[r²SCAN] Sr2Ag3Ga2 (space group Cmcm): plasma energy ħω_p = 3.55 eV, Fermi velocity vF (rms) = 5.31 ×10⁵ m/s, bulk resistivity × electron mean free path = 22.6 ×10⁻¹⁶ Ω m², smallest intraband plasma frequency = 2.95 eV, ħω_p (max) = 3.86 eV, ρλ along the most favorable axis = 19.1 ×10⁻¹⁶ Ω m²